crystal & system & method & remark & q_In (IAO, ground state) [e] \\
\hline
non-crystalline HfO$_{2}$ layer over a non-crystalline In$_{2}$O$_{3}$ underlayer & In atom (bonded to 4 O at 2.02 to 2.34 Å and 1 N at 2.17 Å; bonded to the added N; 2.2 Å into the amorphous In2O3 from the interface) at an O vacancy with 2 N in place of 2 O beside it (charge +3; spin moment 1 μB; 1.0 Å into the amorphous In2O3 from the interface) in a stack & hybrid DFT (HSE06) & one small model of the interface; includes a wider rearrangement of the stack; an unsure alignment; atoms move off their sites; the defect has rebonded away from its first site & 1.15 \\